With rev-vdW-DF2, we obtain for the band of the C-C stretch of CH bonded to two C and Ru (mixed with the bend of CH bonded to two C and Ru; the lower in wavenumber of 2 such; 2 modes per cell) at the reacting site after the step O-H* + Ru(EtCp)(dmpd) → O-Ru(EtCp)* + Hdmpd (dmpd = 2,4-dimethylpentadienyl) on α-cristobalite SiO₂(101) surface with 4.9 single silanol groups per nm² (simulation cell of 1.6 nm²) (remark: the product may have lower forms) a mean bond length ⟨r⟩ of the stretching bonds of 1.442 Å.
With rev-vdW-DF2, we obtain for the band of the Si-H stretch of SiH bonded to two Cl and Si (one mode per cell) at the reacting site after the step SiHCl3(g) → SiHCl2* + Cl* (at two bonded surface atoms (bare Si and bare Si)) on otherwise H-terminated Si(110) (simulation cell of 1.3 nm²) (remark: the product may have lower forms) a mean bond length ⟨r⟩ of the stretching bonds of 1.486 Å.
With PBEsol, we obtain for the band of the Ge-H stretch of GeH bonded to three Ge (one mode per cell) at the reacting site before the step AsH3(g) + H* → AsH2* + H2(g) (at a surface Ge atom) on H-covered Ge(111) surface (simulation cell of 1.2 nm²) a mean bond length ⟨r⟩ of the stretching bonds of 1.553 Å.
Calculations on the band of the antisymmetric C-H stretch of CH3 bonded to N (the higher in wavenumber of 2 such; 3 modes per cell) at the reacting site after the step N-H* + SiMe2(NMe2)2 → N-SiMe(NMe2)2* + CH4 on β-phase Si₃N₄ (0001) surface with areal densities of 6.0 NH₂/nm² and 6.0 NH/nm² (simulation cell of 1.5 nm²) with rev-vdW-DF2 (remark: the product may have lower forms) yield a mean bond length ⟨r⟩ of the stretching bonds of 1.101 Å.
Calculations on the band of the Al-N stretch of NH2 bonded to Al (mixed with the motion of the slab's own bonds; one mode per cell) at the reacting site after the step N-H* + HfCl4 → N-HfCl3* + HCl on AlN(10-10), with one NH2 on each top Al and one H on each top N (0.9 nm² cell) with r2SCAN+rVV10 (remark: the product may have lower forms) yield a mean bond length ⟨r⟩ of the stretching bonds of 1.820 Å.
With rev-vdW-DF2, we obtain for the band of the antisymmetric Hf-O stretch of O bonded to two Hf (mixed with the antisymmetric Hf-O stretch of O bonded to three Hf; one mode per cell) at the reacting site after the step (O)2HfCl2* + H2O → (O)2HfCl(OH)* + HCl (earlier: HfCl4 binds at O-H and loses Cl as HCl, then the grafted group loses Cl as HCl to another O-H) on hydroxylated monoclinic HfO2(-111), with 2.3 terminal OH and 2.3 bridging OH per nm² (1.3 nm² cell) (remark: the product may have lower forms) a mean bond length ⟨r⟩ of the stretching bonds of 1.909 Å.